Calculated properties

Calculations on the Ga2NiRhSr(1 0 0) surface (I-4m2, #119) (8.2 Å slab) with r2SCAN yield a theoretical bandgap energy of 0.00 eV.
With LDA, we obtain for the (100) surface of Mn3Pd7 (C2/m) (20.3 Å film) (remark: not the ground state) a theoretical bandgap energy of 0.00 eV.